Calculated properties

crystal; symmetry; case; functional; remark; result
zinc-blende InAs; F-43m; Mo on In's site, charge +1, 2 unpaired electrons; r2SCAN meta-GGA; -; Mo displacement from the ideal lattice site 0.00 Å
clean MgO(100); -; "surface Mg atom (bonded to 5 O, and to N of the adsorbate; 0.1 Å above the adsorbate-free surface's top heavy atom; one of 2 alike) beside intact adsorbed SiH2(NEt2)2, coverage 0.57 × 10¹⁴ cm⁻²"; PBEsol ΔSCF on r2SCAN+rVV10 geometries; its lab check passed, but had no case like this; Mg 2p3/2 chemical shift referenced to the substrate's own Mg 2p3/2 line 0.55 eV
ZnEt2 adsorbed on Ge(111), with one H on each top Ge atom; -; coverage 0.80 per nm², intact; ωB97M-V//r2SCAN+rVV10; not checked against measurements; E_ad (negative values indicate attraction to the surface) -0.45 eV
N substituting for Si near the interface between HfO2 and Si(001); -; interface 1 (HfO2 on the upper Si(001) face), 2.1 Å into the Si; HSE06 hybrid DFT; "one site in one model; shallow levels aren't counted; includes a wider rearrangement of the stack; its depth differs with its charge"; "ground-state charge state in the p-type limit (E_F at the Si VBM) 1 e; q at E_F = E_CBM of Si -1 e"
amorphous indium gallium zinc oxide with an atomic ratio of In:Ga:Zn = 10:1:1; -; "O atom (neighbours In at 2.08 Å (which has 5 O), In at 2.18 Å (5 O), In at 2.25 Å (4 O), In at 2.37 Å (5 O); 2.96 Å from the defect) at an O vacancy holding one H (charge +1; as H on metal; the missing O was bonded to 2 In and 1 Ga; nearest metals In at 1.8 Å, In at 2.2 Å, Ga at 2.8 Å, In at 3.2 Å and In at 3.6 Å)"; HSE06 on r2SCAN geometries; "such values missed their lab check; a learned potential made the glass"; "C_Q (e²qQ/h) of ¹⁷O 2.22 MHz; electric field gradient asymmetry parameter 0.48"
HCl(ads) → Cl(ads) + H(ads) on Mo(321) with 7.2 Cl atoms per nm² preadsorbed; -; supercell area of 1.11 nm²; r2SCAN+rVV10//rev-vdW-DF2; not checked against measurements; reaction energy for separately adsorbed reactants and products -2.29 eV
wurtzite GaN; P63mc; interstitial Ta, net spin 1 μB at charge +2 and 0 μB at charge +1, in a metastable form at charge +1; HISS; "the same atoms are lower as another defect; this method missed its lab check"; "trap level E_t − E_v (+2/+1) 3.67 eV; trap depth E_c − E_t (+2/+1) 0.39 eV"
amorphous In-Zn-O with In:Zn = 2:1; -; "O atom (bonded to 4 Zn; 3.75 Å from the defect) at interstitial H (charge -1; as a hydroxyl; nearest metals Zn at 2.4 Å, In at 2.8 Å, In at 2.9 Å, In at 3.0 Å and In at 3.1 Å)"; HSE06 on r2SCAN geometries; "such values missed their lab check; a learned potential made the glass; metals trap two of the electrons, and in HSE06 such forms are almost never as stable as charge +1; the sign means little, as η is near 1"; C_Q (e²qQ/h) of ¹⁷O 1.63 MHz
low-density a-InGaZnO4 model with ρ = 5.53 g·cm⁻³; -; "In atom (bonded to 5 O; 2.36 Å from the defect) at an O vacancy (charge +2; the missing O was bonded to 1 In, 1 Ga and 2 Zn; nearest metals Zn at 1.5 Å, Ga at 2.3 Å, In at 2.4 Å, Ga at 3.2 Å and Zn at 3.3 Å)"; LAK on r2SCAN geometries; "such values missed their lab check, which had only other elements; a learned potential made the glass"; C_Q (e²qQ/h) of ¹¹⁵In 378 MHz
Si3H8* → SiH3SiHSiH3* + H* on Ni/Si-terminated NiSi(111) with 1.9 acac per nm²; -; 1.54 nm² cell, acac: acetylacetonate; harmonic transition-state theory on r2SCAN+rVV10//rev-vdW-DF2; the same calculation in rev-vdW-DF2 missed its lab check on clean surfaces' barriers; 300 °C reverse rate constant per site at unit coverages, log10(k/s⁻¹) 1.8
amorphous In-Ga-O with In:Ga = 1:5; -; In atom (bonded to 5 O at 2.07 to 2.26 Å), quenched sample no. 8, free of defects; r2SCAN meta-GGA; "such values missed their lab check, which had only other elements; a learned potential made the glass"; "C_Q (e²qQ/h) of ¹¹⁵In 197 MHz; electric field gradient asymmetry parameter 0.58"
gas-phase ligand exchange Co(tmeda)Cl2 + Zn(C2H5)2 → Co(tmeda)(C2H5)Cl + Zn(C2H5)Cl; -; tmeda: tetramethylethylenediamine; PBE0-D3(BJ)//ωB97X-D3(BJ); not checked against measurements; ΔH_rxn at 298 K 38.0 kJ mol⁻¹
Int-1 of uncatalysed aqueous hydrolysis of Si–O in the SiO2 model cluster SiF3–OSiH3; -; "no further explicit waters, etchant at 1 mol/L, associative path; at this point: adduct"; B3LYP-D4/C-PCM; -; Si–O distance to the leaving group 1.618 Å
transition state of the gas-phase abstraction SiH(N(CH3)2)3 + H → SiH(N(CH2)(CH3))(N(CH3)2)2 + H2; -; S = 1/2 pathway; ωB97X-D3(BJ); -; "C···H separation in the bond undergoing cleavage 1.27 Å; MBO of the breaking C–H bond 0.60; r_H–H (bond being formed) 1.06 Å; Mayer bond order of the forming H-H bond 0.36"
SiH2Cl2 on fluorinated anatase-phase TiO2(001) carrying 4.7 singly bonded terminal F per nm²; -; coverage 0.78 per nm², reacted: split into SiH2Cl (on O and Ti) and Cl (on Ti), 1 Si-Cl bond opened; RPBE-D3//r2SCAN+rVV10; "not checked against measurements; the real surface's reconstruction is left out; other products may be lower"; energy of reactive adsorption from the gas phase, negative for exothermic adsorption -0.40 eV
(101) surface of α-cristobalite SiO2 with a single-silanol density of 4.9 nm⁻²; -; "C atom (bonded to 3 H and C; one of 10 alike) of intact adsorbed bis(N,N'-diisopropylacetamidinato)magnesium, coverage 0.61 × 10¹⁴ cm⁻²"; r2SCAN ΔSCF on r2SCAN+rVV10 geometries; "not checked against measurements; at best metastable, as a reacted form is lower"; "core-level C 1s binding-energy shift (relative to C bonded to 3 H and C in gaseous Mg(iPr-amd)2, a mean over 10 such atoms) -0.04 eV; initial-state part of the C 1s shift (relative to C bonded to 3 H and C in gaseous Mg(iPr-amd)2, a mean over 10 such atoms) 0.49 eV; final-state (screening) part of the C 1s shift (relative to C bonded to 3 H and C in gaseous Mg(iPr-amd)2, a mean over 10 such atoms) -0.53 eV"
SnF4(001); -; reaction Sn* + 4 F* + 2 H2(g) → Sn vacancy + SnH2F2(g) + 2 HF(g) at a top Sn atom (originally bonded to 6 F), 1.65 nm² cell; rev-vdW-DF2//r2SCAN+rVV10; r2SCAN+rVV10 missed its lab check on which materials etch; ΔE_rxn per atom removed (overall reaction) 3.72 eV
bare tetragonal W2N(001), of the β-Mo2N type; -; etch step HF(g) → F (on 1 W) + H (on 1 N) (HF splitting its H-F bond, starting over W and N), 1.46 nm² supercell; r2SCAN+rVV10; "not checked against measurements; its electronic state is in doubt; the surface is metastable, as it has a lower form"; reaction barrier with respect to the adsorbed reactant 0.20 eV
initially bare Rh(111), after adsorbing 4.0 Cl per nm²; -; removal of one surface atom as RhCl3(g), 0.75 nm² cell; r2SCAN+rVV10; "not checked against measurements; an upper bound; its electronic state is in doubt; r2SCAN+rVV10's magnetism here may be an artefact"; ΔE_rem (minimum over sites found, any ligands supplied by the surface) 8.44 eV
Cu(111) (clean surface); -; "C atom (bonded to 3 H and O; one of 4 alike) of intact adsorbed Si(OMe)4, coverage 1.14 × 10¹⁴ cm⁻²"; r2SCAN ΔSCF on r2SCAN+rVV10 geometries; "not checked against measurements; the hole is probably overscreened in this small cell"; "core-level C 1s binding-energy shift (relative to C bonded to 3 H and O in gaseous Si(OMe)4, after adding the adsorbate-free surface's work function) -0.40 eV; final-state (screening) part of the C 1s shift (relative to C bonded to 3 H and O in gaseous Si(OMe)4, after adding the adsorbate-free surface's work function) -1.69 eV"
hydroxylated α-Al2O3(1-102), with 4.1 terminal OH and 4.1 bridging OH per nm²; -; recoil ejection of Al(OH) from the surface, single 20.88 eV recoil event, entire Al(OH) fragment knocked perpendicularly away from the surface, initially held by 5 Al–O bonds with its Al atom 2.26 Å lower than the highest atom, lateral cell area 1.22 nm², 0 K; r2SCAN molecular dynamics; -; max. displacement in the slab as the Al(OH) group gets clear 2.20 Å
perovskite-type SrTiO3 in which calcium replaces 1 of the strontium atoms and hafnium replaces 1 of the titanium atoms in 8 formula units; -; single SQS, zero stress, space group P1, pseudocubic axes with a ≤ b ≤ c; DFT (PBEsol); "not checked against measurements; the perovskite cell's tilts and polarity may come from its cation order; the cell is polar, so this may be a frozen ferroelectric's response; omits the quantum motion that keeps real SrTiO3 non-polar; includes local shifts around the defects"; ionic contribution to the polarization based on formal charges 17.3 μC/cm²
wurtzite AlN; P63mc; Ge on Al's site next to Mg on Al's site, in its lowest form at each charge; HSE06 hybrid DFT; "the pair may not be bound; not checked against measurements"; "ΔE^f (q = -2, E_F = E_v, hydrostatic, ΔV/V_0 = -1.5%) 284 meV; ΔE^f (q = -2, E_F = E_v, hydrostatic, ΔV/V_0 = +1.5%) -286 meV; formation energy at -2% (001) biaxial strain relative to the unstrained crystal, charge state -2, Fermi level at the valence band maximum 668 meV; formation energy at +2% (001) biaxial strain relative to the unstrained crystal, charge state -2, Fermi level at the valence band maximum -759 meV; formation energy at -1% strain under [100] uniaxial stress relative to the unstrained crystal, charge state -2, energetically most favourable orientation, Fermi level at the valence band maximum 125 meV; formation energy at +1% strain under [100] uniaxial stress relative to the unstrained crystal, charge state -2, energetically most favourable orientation, Fermi level at the valence band maximum -145 meV"
carbon interstitial close to the SiO2/Si3N4 interface; -; 1.3 Å into the amorphous SiO2 from interface 2, bonded to 1 N + 1 O + 1 Si at charge +2, bonded to 1 O + 2 Si at charge -2; HSE06 hybrid DFT; "one site in one model; this method missed its lab check"; C-13 A_iso for the atom with the most unpaired spin in the -1 charge state 63.2 MHz
amorphous Ga-Zn-O with Ga:Zn = 5:1; -; "O atom (neighbours Ga at 1.80 Å (which has 4 O), Ga at 1.80 Å (4 O); 2.58 Å from the defect) at an O vacancy with one H 2.9 Å away (charge -1; as H on metal; the missing O was bonded to 3 Ga; the metals nearest to the vacant site are Ga at 1.5 Å, Ga at 1.6 Å, Ga at 2.1 Å, Ga at 3.1 Å and Ga at 3.5 Å)"; LAK on r2SCAN geometries; "such values missed their lab check; a learned potential made the glass; metals trap two of the electrons"; "C_Q (e²qQ/h) of ¹⁷O -6.38 MHz; electric field gradient asymmetry parameter 0.10"
amorphous In-Ga-Zn oxide (In:Ga:Zn = 1:4:1); -; Ga atom (bonded to 5 O at 1.84 to 2.11 Å), defect-free, quenched sample 6; r2SCAN meta-GGA; "such values missed their lab check; a learned potential made the glass"; "gallium-71 quadrupolar coupling C_Q 19.7 MHz; electric field gradient asymmetry parameter 0.34"
amorphous MgAl2O4; -; reaction Al-O + HF → Al-F + H-O of one molecule with one Al-O bond, at one 1.73 Å bond picked as typical, with the attacked Al bonded to 4 O, and the leaving O to 2 Al and 2 Mg at angles of 118°, 127° and 130° to the bond, in the product; r2SCAN+rVV10; "a learned potential made the glass; other bonds change too; the molecule falls apart with no barrier; the attacked bond doesn't fully break"; "Bader charge on the attacked Al atom 2.51 e; AIM charge on the departing oxygen atom -1.51 e; net atomic charge of the molecule's F from Bader analysis -0.90 e; Bader charge on the transferred H atom 0.60 e"
rutile TiO2 with 1 Ti replaced by La and 1 interstitial lithium in a supercell of 16 formula units; -; lowest-energy configuration in the search, zero-stress geometry, symmetry P1, a ≤ b along the parent rutile axes; DFT-LDA; "the same calculation in PBEsol on the r2SCAN+rVV10 structure missed its lab check; the rutile cell is partly reconstructed; the rutile cell can't hold a distortion that may lower it"; "ion-clamped dielectric constant in the a direction 6.78; b-axis optical permittivity 6.82; c-axis electronic dielectric constant 8.04"
hafnon (HfSiO4); -; Sc_Hf defect, overall spin moment 2 μB when the defect charge is +1, 1 μB when it is 0; HISS + one-dimensional multiphonon theory with HSE06 coupling; "the same atoms are lower as another defect; a real capture probably passes through an excited state; such values missed their lab check badly, and real capture can be far faster"; σ_p(T = 300 K) for direct multiphonon capture of a hole at a defect of charge 0 3.6e-15 cm²
Al3Ru2; #139; Ni diffusing by the vacancy mechanism, replacing ruthenium, with a ruthenium-site vacancy as its partner; PBEsol on r2SCAN geometries; not checked against measurements; E_b(solute–vacancy), with E_b > 0 for attraction 0.23 eV
a free-standing (0001) film of 7 cation layers cut from α (corundum, R-3c) Al2O3; -; indexed on a 4.8 × 4.8 × 13.0 Å cell, 2×2 cell, bare, doped with 1 In for Al per 78 Å² cell, dopants in the outermost cation layer; r2SCAN+rVV10; not checked against measurements; "average change in bond vectors upon doping, cation layer 1 counted from the surface near the dopants 0.07 Å; average change in bond vectors upon doping, cation layer 2 counted from the surface near the dopants 0.03 Å; average change in bond vectors upon doping, cation layer 3 counted from the surface near the dopants 0.01 Å; average change in bond vectors upon doping, cation layer 4 counted from the surface near the dopants 0.00 Å; average change in bond vectors upon doping, cation layer 5 counted from the surface near the dopants 0.00 Å; average change in bond vectors upon doping, cation layer 6 counted from the surface near the dopants 0.00 Å"
O3 at the β-Si3N4(0001) surface with Cl and NH densities of 6.0 and 6.0 per nm²; -; molecularly adsorbed at 0.67 per nm²; r2SCAN+rVV10; at best metastable, as a reacted form is lower in r2SCAN+rVV10; "shortest nonbonded O···Cl distance between adsorbate O and surface Cl 3.06 Å; largest Δd(O-O) on adsorption 0.007 Å"